Computed values

4H-SiC, Be-for-C substitution (Be_{C}), 4H, charge +1, spin 3/2, on the quasi-cubic C site, C3v symmetry by PBEsol on HSE06 geometries (remark: such values missed their lab check; this charge is never the stable one; not corrected for spin contamination; values under 150 MHz may be the supercell's) => ZFS parameter D (spin-spin only) -52 MHz, magnitude of the spin-spin contribution to the fine-structure parameter E 0.00 MHz